Computed values

1. Tl₄CaBr₆ [P4/mnc]: DD-r2SCANH with spin-orbit coupling DD-r²SCANH Eg(min. direct) − Eg(fundamental) 0.00 eV
2. β-germanium(IV) nitride [P6₃/m]: DD-r2SCANH with spin-orbit coupling DD-r²SCANH Eg(min. direct) − Eg(fundamental) 0.00 eV
3. Rb2HfTeO6 [Fm-3m]: DD-r2SCANH with spin-orbit coupling DD-r²SCANH Eg(min. direct) − Eg(fundamental) 0.05 eV
4. lithium platinate (Li₂PtO₃) [C2/m]: DD-r2SCANH with spin-orbit coupling DD-r²SCANH Eg(min. direct) − Eg(fundamental) 0.06 eV
5. Ba3WO6 [Fm-3m]: DD-r2SCANH with spin-orbit coupling DD-r²SCANH Eg(min. direct) − Eg(fundamental) 0.04 eV
6. LuAgTe2 [P-3m1]: DD-r2SCANH with spin-orbit coupling DD-r²SCANH Eg(min. direct) − Eg(fundamental) 0.82 eV
7. HfTiN₂Cl₂ [P2/m]: DD-r2SCANH with spin-orbit coupling DD-r²SCANH Eg(min. direct) − Eg(fundamental) 0.69 eV
8. Cu₂TiCl₆ [R3̄]: DD-r2SCANH with spin-orbit coupling DD-r²SCANH Eg(min. direct) − Eg(fundamental) 0.09 eV
9. KSiBO₄ [I4̄]: DD-r2SCANH DD-r²SCANH Eg(min. direct) − Eg(fundamental) 0.00 eV
10. Li₃Bi₂O₂F₅ [Cmc2₁]: DD-r2SCANH with spin-orbit coupling DD-r²SCANH Eg(min. direct) − Eg(fundamental) 0.10 eV
11. Pb₂OI₂ [C2/m]: DD-r2SCANH with spin-orbit coupling DD-r²SCANH Eg(min. direct) − Eg(fundamental) 0.17 eV
12. Sc₄N₂S₃ [Pnna]: DD-r2SCANH DD-r²SCANH Eg(min. direct) − Eg(fundamental) 0.07 eV
13. Li₅CuO₄ [C2/m]: DD-r2SCANH with spin-orbit coupling DD-r²SCANH Eg(min. direct) − Eg(fundamental) 0.45 eV
14. Au₂IBr [P4̄2₁m]: DD-r2SCANH with spin-orbit coupling DD-r²SCANH Eg(min. direct) − Eg(fundamental) 0.11 eV
15. LiSrAgTe₂ [P2/m]: DD-r2SCANH with spin-orbit coupling DD-r²SCANH Eg(min. direct) − Eg(fundamental) 0.00 eV
16. scheelite-type PWO [I4₁/a]: DD-r2SCANH with spin-orbit coupling DD-r²SCANH Eg(min. direct) − Eg(fundamental) 0.12 eV
17. CsLiCd₃O₄ [Cm]: DD-r2SCANH with spin-orbit coupling DD-r²SCANH Eg(min. direct) − Eg(fundamental) 0.00 eV
18. Cs2CaCl4 [I4/mmm]: DD-r2SCANH with spin-orbit coupling DD-r²SCANH Eg(min. direct) − Eg(fundamental) 0.04 eV
19. KPb₃(B₃O₆)(SO₄)₂ [P3]: DD-r2SCANH with spin-orbit coupling DD-r²SCANH Eg(min. direct) − Eg(fundamental) 0.29 eV
20. ZnAlAsTe [Pmn2₁]: DD-r2SCANH with spin-orbit coupling DD-r²SCANH Eg(min. direct) − Eg(fundamental) 0.00 eV
21. lithium pentafluoroorthotellurate (LiTeOF₅) [C2/m]: DD-r2SCANH with spin-orbit coupling DD-r²SCANH Eg(min. direct) − Eg(fundamental) 0.02 eV
22. BaSrCaP2 [P3m1]: DD-r2SCANH with spin-orbit coupling DD-r²SCANH Eg(min. direct) − Eg(fundamental) 0.00 eV
23. Ba3Hf2SnO9 [P-3m1]: DD-r2SCANH with spin-orbit coupling DD-r²SCANH Eg(min. direct) − Eg(fundamental) 0.23 eV
24. SrPa₂O₆ [Cmmm]: DD-r2SCANH with spin-orbit coupling DD-r²SCANH Eg(min. direct) − Eg(fundamental) 0.02 eV